Simulation summary

HfS2Br2 (P-1) by r²SCAN+rVV10 → formation energy -1.32 eV atom⁻¹
CoGa0.267Al0.733 (Pm-3m), configurationally random alloy by r2SCAN meta-GGA → formation energy -0.45 eV atom⁻¹
Nb5S2 (I4/mmm) by r²SCAN+rVV10 → formation energy -0.68 eV atom⁻¹
NaSbAt4 (C2/m) by r²SCAN+rVV10 → formation energy -0.55 eV atom⁻¹
Mn23C6 (Fm-3m) by r2SCAN meta-GGA → formation energy 0.02 eV atom⁻¹
SrAgTeF (P4/nmm) by r2SCAN meta-GGA → formation energy -2.15 eV atom⁻¹
La2RuC (Immm) by r²SCAN+rVV10 → formation energy -0.21 eV atom⁻¹
ZrNiSb (Pnma) by r2SCAN meta-GGA → formation energy -0.69 eV atom⁻¹
ZrSe5 (Cmcm) by r²SCAN+rVV10 → formation energy -0.79 eV atom⁻¹
Cr0.25Si0.75Se2 (P21/c), configurationally random alloy by r²SCAN+rVV10 → formation energy -0.45 eV atom⁻¹
BaTe2F10 (C2/c) by r²SCAN+rVV10 → formation energy -2.80 eV atom⁻¹
rock-salt PbSe (Fm-3m) by r²SCAN+rVV10 → formation energy -0.67 eV atom⁻¹; vs expt.: formation enthalpy -24.6 kcal/mol (298 K)
HfO0.513S1.487 (P-3m1), configurationally random alloy by r²SCAN+rVV10 → formation energy -2.23 eV atom⁻¹
MoTaB (I4/mcm), configurationally random alloy by r2SCAN meta-GGA (remark: The cell didn't keep the structure that is given, since the atoms of one kind of site moved 0.22 Å together, so its values are those of a distorted form) → formation energy -0.49 eV atom⁻¹
Ruddlesden–Popper Sr3V2O7 by r²SCAN+U → formation energy -2.98 eV atom⁻¹
ZrMoP (P-62m) by r2SCAN meta-GGA → formation energy -1.07 eV atom⁻¹